Simulation summary

Within DFT-HSE06, the (100) face of monoclinic HfSi₂O₆ in C2/c, #15 (outermost layer 2 O, subsurface Si and O, from the bulk band edges) is found to have an E_vac − E_VBM of 9.65 eV.

Mn on Mg's site in bridgmanite (MgSiO3) in Pnma was studied in r²SCAN with HSE06 band edges, where its (3+/2+) level relative to the valence band maximum equals 0.20 eV, its (3+/2+) level's depth below the conduction band minimum equals 7.74 eV, its (2+/+) level relative to the valence band maximum equals 1.75 eV, its (2+/+) level's depth below the conduction band minimum equals 6.18 eV, its (+/0) level relative to the valence band maximum equals 2.77 eV and its (+/0) level's depth below the conduction band minimum equals 5.17 eV.